DFT results

Q: What does DD-RSH-CAM give for a Zr_Sn center in LiNbO3-type zinc metastannate (space group R3c, No. 161) (substituted fraction x = 1/8)?
A: The calculated largest spacing between adjacent energy levels near the Fermi level is 4.861 eV and the calculated electronic gap between occupied and empty levels is 4.861 eV.
In the lab, undoped ZnSnO3 (R3c) shows a band gap of 3.4 eV.